Simulation summary

| Compound | Space group | Functional | PBEsol Reuss bulk modulus KR at room temperature [GPa] |
|---|---|---|---|
| anti-Th3P4-type La₄Sb₃ | - | PBEsol, Reuss's bound at 300 K | 57.6 |
| AcB₂C₂ | P4/mbm | PBEsol, Reuss's bound at 300 K | 148 |
| AuCu3-type YTl₃ | - | PBEsol, Reuss's bound at 300 K | 52.2 |
| Dy₂Pt₄Ga₃ | Cmce | PBEsol, Reuss's bound at 300 K | 145.9 |
| Pa₂Os₃Al₉ | Cmcm | PBEsol, Reuss's bound at 300 K | 149.6 |
| Zr₃C₂ | R3̄c | PBEsol, Reuss's bound at 300 K | 180.1 |
| Cu₃Ge₄As₇ | C2 | PBEsol, Reuss's bound at 300 K | 72.6 |
| TaNb₄Sb₂Te₂ | Cm | PBEsol, Reuss's bound at 300 K | 101.1 |
| RuC | F-43m | PBEsol, Reuss's bound at 300 K | 277 |
| TiNb2GeC2 | P63/mmc | PBEsol, Reuss's bound at 300 K | 209.2 |
| ErBeSi | P63/mmc | PBEsol, Reuss's bound at 300 K | 100 |
| DyNbN₂ | P6₃/mmc | PBEsol, Reuss's bound at 300 K | 249 |
| HoIn₃ | Pm3̄m | PBEsol, Reuss's bound at 300 K | 60 |
| Sr₂PdPtP₂ | Imm2 | PBEsol, Reuss's bound at 300 K | 86 |
| ordered Sr₀.₅Ca₀.₅Tl₇ | P6̄m2 | PBEsol, Reuss's bound at 300 K | 30.9 |
| YIr2P2 | P-3m1 | PBEsol, Reuss's bound at 300 K | 161 |
| Ti2BC | R-3m | PBEsol, Reuss's bound at 300 K | 181 |